WNbTe4 [Pmn21, No. 31] by r²SCAN+rVV10 => magnetic moment 0.00 μB/atom
SnSiO<sub>3</sub> [No. 148] by r2SCAN => magnetic moment 0.00 μB/atom
Li<sub>4</sub>Cd<sub>2</sub>P<sub>2</sub>Se [No. 164] by r2SCAN => magnetic moment 0.00 μB/atom
Ni4HoAs2 [P42/mnm, No. 136] by r2SCAN (remark: 4f moments left out) => magnetic moment 0.00 μB/atom
GdZn<sub>2</sub>RuN<sub>16</sub>H<sub>32</sub>Cl<sub>8</sub> [No. 10] by r²SCAN+rVV10 (remark: the magnetic order is undecided) => magnetic moment 0.13 μB/atom
La<sub>8</sub>Cr<sub>3</sub>TiRu<sub>4</sub>O<sub>24</sub> [No. 2] by r2SCAN => magnetic moment 0.15 μB/atom
Ag<sub>15</sub>CuNbP<sub>15</sub>N<sub>32</sub> [No. 82] by r²SCANh => magnetic moment 0.00 μB/atom
G-phase Sc<sub>6</sub>Ni<sub>16</sub>Ge<sub>7</sub> by r2SCAN (remark: the magnetic order is undecided) => magnetic moment 0.03 μB/atom
KCu<sub>3</sub>Se<sub>2</sub> [No. 164] by r2SCAN => magnetic moment 0.00 μB/atom
MoSi2-type Au<sub>2</sub>Al by r2SCAN => magnetic moment 0.00 μB/atom
Mo<sub>3</sub>Se<sub>4</sub> [No. 148] by r²SCAN+rVV10 => magnetic moment 0.00 μB/atom
NaLa<sub>2</sub>Y<sub>11</sub>N<sub>13</sub> [No. 123] by r2SCAN => magnetic moment 0.00 μB/atom
K<sub>2</sub>Ti<sub>3</sub>Sb<sub>2</sub>Te<sub>2</sub> [No. 164] by r²SCAN+rVV10 (remark: the magnetic order is undecided) => magnetic moment 0.13 μB/atom
anti-K2NiF4-type Sr<sub>4</sub>Sb<sub>2</sub>O by r²SCAN+rVV10 => magnetic moment 0.00 μB/atom
Ca<sub>2</sub>Bi<sub>2</sub>O<sub>7</sub> [No. 152] by r2SCAN => magnetic moment 0.00 μB/atom
BaSrCuScO3Te [P4/nmm] by HSE06+D3 => magnetic moment 0.00 μB/atom
Sr2Th2GeSe3 [I4/mmm] by r2SCAN => magnetic moment 0.00 μB/atom
NdTiSbO<sub>6</sub> [No. 2] by r2SCAN (remark: 4f moments left out) => magnetic moment 0.00 μB/atom
ThMg35B72 [Cm] by r2SCAN => magnetic moment 0.00 μB/atom
Ba<sub>4</sub>Ru<sub>6</sub>O<sub>19</sub> [No. 197] by SCAN => magnetic moment 0.00 μB/atom
MgCo2Zn [I4/mmm] by r2SCAN (remark: the magnetic order is undecided) => magnetic moment 0.67 μB/atom
zirconium tritelluride (ZrTe<sub>3</sub>) [No. 164] by r²SCAN+rVV10 => magnetic moment 0.00 μB/atom
Tl<sub>2</sub>VF<sub>4</sub> [No. 139] by r²SCAN+U => magnetic moment 0.00 μB/atom
zinc selenite (ZnSeO<sub>3</sub>) [No. 61] by r2SCAN => magnetic moment 0.00 μB/atom